Calculated properties

Sr16AcBi8Sc7O48 (space group P-1) by DFT-HSE06 => computed electronic band gap 3.46 eV
GeS2 (space group P42/nmc, No. 137) by DFT-HSE06 => computed electronic band gap 2.24 eV [expt.: GeS2 (phase not stated): band gap 3.4 eV]
Bi2O3 (space group Fd-3m), no spin by DFT-HSE06 => computed electronic band gap 4.08 eV [expt.: Bi2O3 (phase not stated): band gap 2.8 eV (n-type)]
SiS2O8 (space group Pnnm, No. 58) by DFT-HSE06 => computed electronic band gap 6.34 eV
Zr2LaBaAsO5 (space group P4/nmm, No. 129) by G0W0 with spin-orbit coupling => computed electronic band gap 2.12 eV
NaSr4GdAg6As6O24 (space group P1, No. 1) by DFT-HSE06 => computed electronic band gap 3.08 eV
TaTiTlO5 (space group Pnma, No. 62) by DFT-r2SCAN => computed electronic band gap 3.09 eV
Bi4La2O8Te (space group P4/mmm, No. 123) by HSE06 with spin-orbit coupling => computed electronic band gap 0.25 eV
HfMgLu2Rb4O8 (space group Pmma, No. 51) by DFT-HSE06 => computed electronic band gap 5.29 eV
NbTl3O4 (space group Pmn21, No. 31) by an optimally tuned hybrid with spin-orbit coupling => computed electronic band gap 3.35 eV
CsScRuC6N6 (space group F-43m, No. 216) by DFT-HSE06 => computed electronic band gap 4.22 eV
KNaAg4V2O8 (space group P-1) by DFT-HSE06 => computed electronic band gap 2.69 eV
BeReLaB3 (space group Pbam, No. 55) by DFT-HSE06 => computed electronic band gap 0.14 eV
Zr18CsSi18Te18 (space group I4/mmm, No. 139) by r2SCAN+rVV10 => computed electronic band gap 0.00 eV
WLuN3 (space group C2/c, No. 15) by DFT-HSE06 => computed electronic band gap 3.14 eV
VMn5Sn10Sb2 (space group F222) by DFT-HSE06 => computed electronic band gap 0.00 eV
AlAsSe3 (space group C2/m, No. 12) by DD-r2SCANH with spin-orbit coupling => computed electronic band gap 2.71 eV
CoRuSbTe3 (space group P21) by r2SCAN+rVV10 => computed electronic band gap 0.07 eV
Pb7LaGdTh7Cl48 (space group P3) by DFT-HSE06 => computed electronic band gap 4.70 eV
YAg4Sn3Te8 (space group R-3m) by DFT-r2SCAN => computed electronic band gap 0.00 eV
Mg8Hg7RhSe8S8 (space group R3m) by DFT-HSE06 => computed electronic band gap 1.14 eV
In17Ir4Y19 (space group P4/m, No. 83) by DFT-r2SCAN => computed electronic band gap 0.00 eV
WSrRaO5 (space group Pnma, No. 62) by DFT-HSE06 => computed electronic band gap 4.16 eV
ordered Sr0.5Ca0.5UO4 (space group P2/m, No. 10) by DFT-HSE06 => computed electronic band gap 3.61 eV